{"compound": "CaLa2Zn", "space_group": "Immm", "system": "(001) surface, 12.3 Å film", "method": "DFT-r2SCAN", "density of states within about 0.2 eV of the Fermi energy [states/eV per atom]": 1.284}
{"compound": "BaAg2Al2", "space_group": "No. 129", "system": "(100) surface plane, 9.2 Å thick", "method": "WC", "density of states within about 0.2 eV of the Fermi energy [states/eV per atom]": 0.652}
{"compound": "Sc4TiIn5", "space_group": "No. 123", "system": "(110) surface plane, 8.8 Å thick", "method": "DFT-PBEsol", "work function Φ [eV]": 3.84}
{"compound": "Fr2Na3I5", "space_group": "No. 12", "system": "Ag_Na (6-fold site), substitution level 1/9", "method": "DFT-r2SCAN", "length of lattice vector a [Å]": 17.50, "unit-cell edge length b [Å]": 4.970, "cell length c [Å]": 12.40, "average bond length at the dopant site (6 nearest neighbors) [Å]": 3.204, "ΔV_atom/V_atom [%]": -1.366}
{"compound": "Mn2AuN", "space_group": "No. 166", "system": "v_N^0, 28 atoms per supercell", "method": "DFT-HSE06", "density of states within about 0.4 eV of the Fermi energy [states/eV per atom]": 0.289, "spin polarisation near the Fermi level [%]": 24.27, "total magnetic moment per cell [μB]": 57.01, "largest atomic spin magnetic moment [μB]": 3.974}
{"compound": "CsRbCa2Bi2", "space_group": "No. 99", "system": "v_Ca^0, supercell size: 24 atoms, reference: pure elements", "method": "DFT (LDA)", "remark": "doubtful: it includes the strain energy of another functional's geometry", "energy of formation [eV]": 3.68}
{"compound": "L12 TiPd3", "system": "Ta_Ti, substitution level 1/8", "method": "PBEsol+DMFT", "long-time d-shell moment in the paramagnet (maximum over sites) [μB]": 0.310, "instantaneous d-shell moment (maximum over sites) [μB]": 1.615}
{"compound": "AgGaTe2", "space_group": "No. 160", "system": "(11-20) surface plane, 6.7 Å thick", "method": "DFT-HSE06", "ionization potential (IP) [eV]": 5.55}
{"compound": "Ca2PtO4", "space_group": "No. 55", "system": "N_O (next to 2 Pt), substitution level 1/16", "method": "DFT-PBEsol", "remark": "doubtful", "calculated largest spacing between adjacent energy levels near the Fermi level [eV]": 0.332}
{"compound": "stannite Cu2CdSiTe4", "system": "As_Cd, substitution level 1/4", "method": "DFT (LDA)", "remark": "doubtful", "total magnetic moment per cell [μB]": 0.000, "largest atomic spin magnetic moment [μB]": 0.000}
{"compound": "phenacite-type Ge3N4", "system": "(0001) surface plane, 7.7 Å thick", "method": "DFT-r2SCAN", "ionization potential (IP) [eV]": 6.18}
{"compound": "TaNbVW", "space_group": "F-43m", "system": "(110) surface, 6.7 Å film", "method": "DFT-HSE06", "remark": "doubtful: it includes the strain energy of another functional's geometry", "γ_surf [J m-2]": 2.83}
{"compound": "Ca3AgIn2", "space_group": "No. 123", "system": "(110) surface plane, 13.1 Å thick", "method": "rev-vdW-DF2", "work function Φ [eV]": 3.40}
{"compound": "RhPCl2", "space_group": "No. 156", "method": "HLE17", "remark": "doubtful", "hole effective mass (harmonic mean over directions) [m_e]": 1.679}
{"compound": "Na2LaSbTe3S", "space_group": "No. 6", "method": "DFT-PBEsol", "mean clamped-ion dielectric constant": 9.673, "static refractive index n(0) averaged over directions": 3.110}
{"compound": "ordered InP0.75Sb0.25", "system": "slab model of the (11-20) surface, thickness ≈ 11 Å, indexed as {110} in the underlying cubic cell, Bi substituted for the outermost Sb", "method": "DFT-PBEsol", "calculated band gap Eg [eV]": 0.73}
{"compound": "MgAg2SnSe4", "space_group": "No. 82", "system": "Ga_Sn, substitution level 1/4", "method": "DFT-HSE06", "remark": "doubtful: it includes the strain energy of another functional's geometry", "ΔE_sub [eV]": 0.45}
{"compound": "Bi2Se2Te", "system": "S_Se (6-fold site) in a sheet, substitution level 1/14", "method": "DFT-HSE06", "remark": "doubtful", "E_vac − E_CBM [eV]": 4.42}
{"compound": "PtAu2Zn", "space_group": "P4/mmm", "method": "HISS", "density of states within about 0.4 eV of the Fermi energy [states/eV per atom]": 0.141}
{"compound": "YbRu2Si2", "system": "(100) film, about 8 Å thick, with Au for the outermost Ru", "method": "DFT (LDA)", "density of states within about 0.2 eV of the Fermi energy [states/eV per atom]": 0.543}
{"compound": "ScRuGa", "space_group": "No. 189", "system": "v_Ga^0 (next to 3 Ru and 6 Sc), 27 atoms per supercell", "method": "rMS-RPBEl", "density of states within about 0.4 eV of the Fermi energy [states/eV per atom]": 0.527}
{"compound": "Ti2WRu", "space_group": "No. 123", "system": "v_W^0, supercell size: 32 atoms, reference: pure elements", "method": "vdW-DF2", "remark": "doubtful: it includes the strain energy of another functional's geometry", "energy of formation [eV]": 1.64}
{"compound": "AgAl", "space_group": "No. 156", "system": "Au_Ag (site 3 of 3), 16.7% Au doping", "method": "rev-vdW-DF2", "density of states within about 0.4 eV of the Fermi energy [states/eV per atom]": 0.338}
{"compound": "SrCo2Zn3", "space_group": "No. 191", "method": "DFT-r2SCAN", "largest atomic spin magnetic moment [μB]": 1.560}